We ran PBEsol on Ca2LaY (space group P4mm) and found that its electronic density of states near the Fermi level (within about 0.2 eV) is 1.343 states/eV per atom, its avg. Fermi velocity v_F is 1.854 10⁵ m/s, its G_VRH is 13.32 GPa, its aggregate Young's modulus Y (VRH) is 33.86 GPa, its elastic modulus C11 is 47.65 GPa and its elastic modulus C12 is 5.63 GPa.
We ran HSE12s on Sc2Ni2Si (space group Immm, #71) (ε_biax = -2.25% in the (001) plane, all other strains zero) and found that its electronic density of states near the Fermi level (within about 0.2 eV) is 0.498 states/eV per atom, its E_strained − E_unstrained is 17.36 meV/atom and its average in-plane stress (tensile positive) is -8.573 GPa.
We ran LDA on Ta2Ti2CN3 (space group P3m1, #156) and found that its electronic density of states near the Fermi level (within about 0.2 eV) is 0.760 states/eV per atom and its maximum local spin moment is 0.013 μ_B.
When ordered ZnSe0.2Te0.8 (space group R-3m, #166) is calculated with MVS (remark: doubtful), the electronic density of states near the Fermi level (within about 0.2 eV) is 0.285 states/eV per atom.
We ran r2SCAN+rVV10 on Sr2Zn2In2Cd3Ga (space group C2, #5) and found that its electronic density of states near the Fermi level (within about 0.2 eV) is 0.402 states/eV per atom.
When Mg6AlGa (space group P4/mmm) is calculated with HSE06, the electronic density of states near the Fermi level (within about 0.2 eV) is 0.352 states/eV per atom.
When GaGeSb (space group P-3m1, #164) is calculated with HSE06, the electronic density of states near the Fermi level (within about 0.2 eV) is 0.045 states/eV per atom, the G_VRH is 36.95 GPa, the aggregate Young's modulus Y (VRH) is 90.85 GPa, the elastic modulus C11 is 106.7 GPa, the elastic modulus C12 is 31.43 GPa and the elastic modulus C13 is 26.09 GPa.
We ran r²SCAN on Y2NiPtC (space group P4/mmm, #123) and found that its electronic density of states near the Fermi level (within about 0.2 eV) is 0.435 states/eV per atom, its directionally averaged bare plasma frequency is 4.249 eV, its basal-plane Drude plasma energy ħω_p is 3.622 eV, its Drude plasma energy ħω_p along the c axis is 5.284 eV, its direction-averaged resistivity scaling figure of merit (ρ_0λ) is 14.29 10⁻¹⁶ Ω m² and its resistivity–mean free path product in the basal plane is 20.61 10⁻¹⁶ Ω m².